First-principles data

Q: What does DFT-r2SCAN give for Nb2Ge3 in C2/m?
A: The mean distance from the Nb site to its 12 nearest neighbours is 2.911 Å.

Task: estimate the DFT-r2SCAN result for TiNbPt10 in C2/m.
Answer: mean distance from the Nb site to its 12 nearest neighbours 2.769 Å